Simulation summary

r2SCAN meta-GGA predicts that Bi1 K1 P2 S6 (P2₁) has a hole polaron mass of 4.6 m_e.
HSE06+SOC predicts that TiSe₃ (titanium triselenide) (P2₁/m) has a undoped Seebeck coefficient with scattering by density of states (300 K) of 203 μV/K and a undoped Seebeck coefficient with scattering by density of states (900 K) of 12 μV/K.
r2SCAN+U+rVV10 gives Au1 Br8 Cu2 (C2/m) a quadrupole coupling size (Au) of 81.6 MHz and a highest NQR line (Au) of 40.8 MHz.
r2SCAN meta-GGA predicts that Ca2 Cu1 Ge4 Ru3 (P4̄m2) has a universal anisotropy index of 0.17.
r2SCAN meta-GGA gives Ca2 O4 Ti1 (I4/mmm) an electron polaron mass of 1.8 m_e and a hole polaron mass of 4.6 m_e.
r2SCAN meta-GGA predicts that Au-197 Moessbauer spectrometry of Au1 Ga2 La1 Rh1 (P4/nmm) has a quadrupole splitting (Au) of -0.10 mm/s.
r2SCAN meta-GGA predicts that Al3 Ge2 Pt1 Sr3 (P6̄2m) has a field gradient Vzz (Pt) of -6.54 ×10²¹ V/m² and a field gradient's asymmetry (Pt) of 0.00.
r2SCAN meta-GGA gives Cs1 Hg1 Na3 (P2₁/m) a quadrupole coupling size (Hg) of 78.3 MHz and a highest NQR line (Hg) of 40.2 MHz.
r2SCAN meta-GGA gives Ba1 P10 Si7 (P1) a rms displacement at 298 K (P, a) of 0.087 Å, a rms displacement at 298 K (P, b) of 0.084 Å and a rms displacement at 298 K (P, c) of 0.084 Å.
r2SCAN meta-GGA predicts that Be1 Mg1 Se2 (I4̄2d) (remark: signs depend on the cell's orientation) has a Pockels coefficient (r41) of 0.17 pm/V and a Pockels coefficient (r63) of 0.10 pm/V.
r2SCAN with HSE06 band edges gives a N-on-Zn antisite defect (N_Zn) in wurtsalt ZnZrN₂ (equilibrated with the crystal's decomposition phases) a formation energy with Fermi level at valence band top (charge +3) of 0.49 eV.
HSE06 hybrid DFT gives conduction-band electrons in Bi2 O11 Te4 (P2₁/c) a Seebeck coefficient at 600 K (doping 1e+18 per cm³) of -672 μV/K, a Seebeck coefficient at 600 K (doping 1e+19 per cm³) of -474 μV/K, a Seebeck coefficient at 600 K (doping 1e+20 per cm³) of -278 μV/K and a Seebeck coefficient at 600 K (doping 1e+21 per cm³) of -97 μV/K.
r2SCAN meta-GGA predicts that Ir-193 Moessbauer spectrometry of Ir1 Mo4 Nb5 (P4/mmm) has a quadrupole splitting (Ir) of -3.75 mm/s, a field gradient Vzz (Ir) of -24.3 ×10²¹ V/m² and a field gradient's asymmetry (Ir) of 0.00.
r2SCAN+SOC gives TiP2 (Pnma) (remark: The undoped crystal's own electrons and holes change the coefficient by 10 μV/K or more up to 10²¹ per cm³ at 300 K, up to 10²¹ at 600 K and up to 10²¹ at 900 K, and the second set's often at heavier doping and lower temperature too. Those values, of which some even have their sign reversed, hang on the overlap, and on giving electrons and holes the same relaxation time. r2SCAN can close a real gap) a undoped Seebeck coefficient with scattering by density of states (900 K) of 16 μV/K.
HSE06+SOC predicts that Ge1 Ir2 Se5 (P2/m) has a undoped conductivity over relaxation time (best conducting, 600 K) of 5e-05 ×10¹⁸ per Ω m s, a undoped conductivity over relaxation time (second, 600 K) of 2.4e-05 ×10¹⁸ per Ω m s and a undoped conductivity over relaxation time (third, 600 K) of 9.3e-06 ×10¹⁸ per Ω m s.
r2SCAN meta-GGA predicts that Cu2Au3Zn3 (P-62m) has a field gradient Vzz (Au) of 18.7 ×10²¹ V/m² and a field gradient's asymmetry (Au) of 0.58.
r2SCAN shifted to the HSE06 gap gives Rb6CuF12 (R-3) an onset of direct absorption at 1 per μm of 3.05 eV, a computed onset above band gap of 0.03 eV and an efficiency of an ideal solar cell 0.5 μm thick by direct absorption of 1.8 %.
r2SCAN with HSE06 band edges predicts that an O dopant on a N site (O_N) in Hf₃N₄ (hafnium(IV) nitride) (C2/m) (site multiplicity 4, Wyckoff letter i, coordinates 0.15, 0, 0.34) (remark: further charges may be stable) has a transition level above valence band (+1/0) of 1.88 eV.
r2SCAN meta-GGA gives Ga1 Mn1 Ti2 (P4/mmm) a mean spins by Hirshfeld partitioning (Mn) of 3.40 μB.
r2SCAN shifted to the HSE06 gap predicts that PbCrPa2O8 (Cmmm) has a refractive index at 589 nm of 1.77.
r2SCAN0 predicts that C15 TaV₂ (Fd3̄m) has a formation energy of -0.21 eV/atom.
r2SCAN meta-GGA predicts that Cu2 Ge1 S2 Te2 Zn1 (Fmm2) has a rms displacement at 298 K (Cu, a) of 0.129 Å, a rms displacement at 298 K (Cu, b) of 0.121 Å, a rms displacement at 298 K (Cu, c) of 0.127 Å, a rms displacement at 298 K (Zn, a) of 0.126 Å, a rms displacement at 298 K (Zn, b) of 0.112 Å and a rms displacement at 298 K (Zn, c) of 0.118 Å.
r2SCAN+rVV10 predicts that NbS₂ (niobium disulphide) (R3̄m) has a daylight through a 10 nm film of 57 %.
r2SCAN meta-GGA gives Ni5 Ru1 Ti6 (C2/m) a net magnetic moment of 0.00 μB/atom.
r2SCAN meta-GGA predicts that F1 Mn2 O3 (Amm2) has a Curie Weiss temperature of -198 K.
r2SCAN+U gives Mo1 Na1 O6 Sr3 (C2/c) a mean electron effective mass of 2.10 m_e.
r2SCAN meta-GGA gives Pt1 Sn3 Ti12 (Pmmm) a field gradient Vzz (Pt) of -2.16 ×10²¹ V/m² and a field gradient's asymmetry (Pt) of 0.25.
r2SCAN+SOC predicts that Mo2 Te6 W1 (P3m1) (remark: The undoped crystal's own electrons and holes change the coefficient by 10 μV/K or more up to 10¹⁸ per cm³ at 600 K and up to 10¹⁹ at 900 K, and the second set's often at heavier doping and lower temperature too. Those values hang on the gap, and on giving electrons and holes the same relaxation time. r2SCAN usually makes a gap too narrow. HSE06 gives these bands a gap of 0.87 eV) has a undoped carriers of each sign (300 K) of 6.1e+13 per cm³.
r2SCAN meta-GGA predicts that the Fe 2p core level of Ca2 Fe1 N2 (C2/m) (reference: LaFePO, in space group 129) has a binding energy from the valence band top of 707.98 eV, a binding energy shift of 1.18 eV and a screening part of the shift of 0.57 eV.
r2SCAN meta-GGA predicts that Ca2Au3In6 (P-62m) has a field gradient Vzz (Au) of 10.7 ×10²¹ V/m², a field gradient's asymmetry (Au) of 0.96, a quadrupole coupling size (Au) of 142 MHz and a highest NQR line (Au) of 81.0 MHz.
r2SCAN meta-GGA gives Fe6 Ir1 Rh1 (P4/mmm) a field gradient Vzz (Ir) of -0.55 ×10²¹ V/m², a field gradient's asymmetry (Ir) of 0.00, a quadrupole coupling size (Ir) of 10.9 MHz and a highest NQR line (Ir) of 5.45 MHz.
r2SCAN with HSE06 band edges gives the interface between copper monotelluride and AlGaAs₂(001) (remark: this method failed its lab check) an electron barrier of 0.77 eV and a hole barrier of 0.97 eV.